Simulation summary

DFT-PBE predicts that Cd4Sb6ICl (C2, No. 5) has a hole mass (harmonic mean over directions) of 0.587 m_e.